Calculated properties

Cd₅OS₄ (I4̄m2, tetragonal), point defect V_S, site 4f at 0 0.5 0.05 by HSE06 hybrid DFT (remark: further charges may be stable) -> (2+/0) transition level above the valence band 1.42 eV, (2+/0) transition level below the conduction band 0.32 eV
non-crystalline hafnium-oxygen (33.3 at.% Hf and 66.7 at.% O), point defect Cu_Hf, mean over sites by r2SCAN meta-GGA (remark: the same calculation in HSE06 failed its lab check; a learned potential made the glass) -> (−/2−) double acceptor level above the valence band 1.25 eV, (2−/3−) triple acceptor level above the valence band 2.77 eV
Ti₅BaO₁₁ (P2₁/c, monoclinic), point defect Mn_Ti, site 4e at 0.49 0.17 0.07 by r2SCAN with HSE06 band edges -> (+/0) donor level above the valence band 0.91 eV, donor ionization energy (+/0) 3.37 eV, acceptor ionization energy (0/−) 3.03 eV, (0/−) acceptor level below the conduction band 1.25 eV
9R-BaSiO₃, point defect Baᵢ by r2SCAN with HSE06 band edges (remark: further charges may be stable) -> (2+/0) transition level above the valence band 3.38 eV, (2+/0) transition level below the conduction band 1.93 eV
rhombohedral LaAlO3 (R-3c), Ca on La's site next to Ca on La's site by HSE06 hybrid DFT (remark: the host may rearrange around Ca_La–Ca_La(0)) -> (0/2−) transition level above the valence band 0.63 eV, (0/2−) transition level below the conduction band 4.83 eV
Rh₂Ti₂SbAs (Pm, monoclinic), point defect C_As, site 1a at 0.25 0 0.24 by DD-RSH-CAM -> acceptor ionization energy (0/−) 0.17 eV
Ga₄GeSb₂Te (I4̄2m, tetragonal), point defect V_Te by HSE06 hybrid DFT -> (2+/0) transition level above the valence band 0.26 eV, (2+/0) transition level below the conduction band 0.65 eV
spurrite Ca₅Si₂O₁₁C, point defect V_O, site 4e at 0.03 0.15 0.62 by r2SCAN with HSE06 band edges (remark: further charges may be stable) -> (2+/+) double donor level above the valence band 3.27 eV, (2+/+) double donor level below the conduction band 3.13 eV
TiHfBa₂O₆ (P4mm, tetragonal), point defect Fe_Hf by r2SCAN with HSE06 band edges -> (+/0) donor level above the valence band 1.31 eV, acceptor ionization energy (0/−) 1.38 eV, (0/−) acceptor level below the conduction band 2.68 eV
ZnAgPO₄ (P2₁/c, monoclinic), point defect V_O, site 4e at 0.35 0.67 0.12 by HSE06 hybrid DFT (remark: further charges may be stable) -> (2+/0) transition level above the valence band 1.54 eV, (2+/0) transition level below the conduction band 2.05 eV
ZrMg₄N₄ (P1̄, triclinic), point defect Zrᵢ by r2SCAN with HSE06 band edges (remark: further charges may be stable) -> (3+/2+) triple donor level above the valence band 1.65 eV, (3+/2+) triple donor level below the conduction band 0.76 eV, (2+/+) double donor level above the valence band 2.31 eV, (2+/+) double donor level below the conduction band 0.10 eV
1:2 ordered perovskite Nb₂MgBa₃O₉, point defect W_Nb by r2SCAN with HSE06 band edges (remark: further charges may be stable) -> (+/0) donor level above the valence band 3.59 eV, donor ionization energy (+/0) 0.68 eV
Ge₃TeSe₂ (P3m1, trigonal), point defect Hᵢ by HSE06 hybrid DFT -> (+/−) transition level above the valence band 0.44 eV, (+/−) transition level below the conduction band 0.26 eV
Cu₃POSe₃ (Cm, monoclinic), point defect Cr_Cu, site 4b at 0.17 0.28 0.59 by DD-RSH-CAM -> (+/0) donor level above the valence band 1.12 eV, donor ionization energy (+/0) 0.60 eV
Bi₃Ca₅F (I4/mcm, tetragonal), point defect F_Bi, site 8h at 0.34 0.84 0 by DD-RSH-CAM (remark: further charges may be stable) -> (2+/0) transition level above the valence band 0.26 eV, (2+/0) transition level below the conduction band 0.15 eV
diamond cubic Si (Fd-3m), In on Si's site next to Sn on Si's site by HSE06 hybrid DFT -> acceptor ionization energy (0/−) 0.36 eV, (0/−) acceptor level below the conduction band 0.78 eV
BiGeTe₃ (P3̄1m, trigonal), point defect Hᵢ by DD-RSH-CAM -> (+/−) transition level above the valence band 0.33 eV, (+/−) transition level below the conduction band 0.39 eV
2H-MoS2 (P63/mmc), Nb on Mo's site next to P on S's site by HSE06 hybrid DFT -> acceptor ionization energy (0/−) 0.11 eV
ZrBaO₃ (R3̄c, rhombohedral), point defect Nb_Zr by r2SCAN with HSE06 band edges (remark: further charges may be stable) -> (+/0) donor level above the valence band 3.85 eV, donor ionization energy (+/0) 0.86 eV
stannite SnCdCu₂S₄ (I4̄2m, tetragonal), point defect Cu_Cd by DD-RSH-CAM -> acceptor ionization energy (0/−) 1.05 eV, (0/−) acceptor level below the conduction band 0.64 eV
amorphous Zr2Al2O7, Cr on Al's site, mean over sites by HSE06 hybrid DFT (remark: this method failed its lab check; a learned potential made the glass) -> (2+/+) double donor level above the valence band 0.98 eV, (2+/+) double donor level below the conduction band 4.30 eV, (+/0) donor level above the valence band 1.59 eV, donor ionization energy (+/0) 3.68 eV, acceptor ionization energy (0/−) 3.68 eV, (0/−) acceptor level below the conduction band 1.59 eV
CuYBaTe₂Se (Cmcm, orthorhombic), point defect V_Se by HSE06 hybrid DFT (remark: further charges may be stable) -> (2+/0) transition level above the valence band 0.71 eV, (2+/0) transition level below the conduction band 0.56 eV
CaV2O6 (C2/m), O vacancy, site 4i at 0.09 0 0.73 by HSE06 hybrid DFT (remark: further charges may be stable) -> (+/0) donor level above the valence band 3.15 eV, donor ionization energy (+/0) 1.36 eV
CuZnGaSe3 (Cm), Cu on Zn's site by HSE06 hybrid DFT -> acceptor ionization energy (0/−) 0.04 eV, (0/−) acceptor level below the conduction band 1.15 eV